DFT results

crystal	method	energy per unit interface area [J m⁻²]
Pt in contact with Ga₂AsP(001)	r²SCAN	-1.53
IrGe in contact with GaN(0001)	r²SCAN	1.56